Calculated properties

DFT-PBEsol run on GdPdIn [P31m], neutral missing Pd atom (9-fold site), 27-atom cell finished: density of electronic states g(E) within roughly 0.4 eV on either side of the Fermi level = 0.884 states/eV per atom, spin polarisation of the electronic states near the Fermi level = -24.97 %, total spin magnetic moment of the cell = 64.84 μB, largest atomic spin magnetic moment = 7.029 μB
DFT-r2SCAN run on Sc4NiCu2Ga [R-3m], neutral Ga vacancy, 32-atom cell finished: density of electronic states g(E) within roughly 0.4 eV on either side of the Fermi level = 0.659 states/eV per atom
WC run on Cu2HfAs2 [P-3m1] finished: density of electronic states g(E) within roughly 0.4 eV on either side of the Fermi level = 0.212 states/eV per atom
r2SCAN+rVV10 run on Pd2Te3 [P-3m1] finished: density of electronic states g(E) within roughly 0.4 eV on either side of the Fermi level = 0.495 states/eV per atom